Computed values

According to r²SCAN, RbCsGaF5 (space group Pmmm, No. 47) has a volume of 20.1 Å³/atom.
According to AM05, HfTi2Cu3 (space group P-3m1) (on the lattice of HfTi2Zn3) has a net moment of 0.40 μB/atom.